Calculated properties

DFT (r2SCAN) gives quaternary Heusler MnCoNiSn in F-43m a bulk elastic modulus of 154 GPa. r2SCAN+rVV10 gives struvite-type KMgAsO$_{4}$·6H$_{2}$O a volume of 9.6 A^3/atom. r2SCAN+U shifted to the HSE06 gap predicts that monoclinic BCoF$_{5}$ in C2/c has a RI (589 nm, ⊥ bc plane) of 1.38, a b-axis refractive index at 589 nm of 1.38 and an index of refraction for c-polarized light (589 nm) of 1.41. r2SCAN+U predicts that trigonal BaF$_{6}$MoTl in P$\bar{3}$1c has a magnetic moment of 0.33 μB per atom.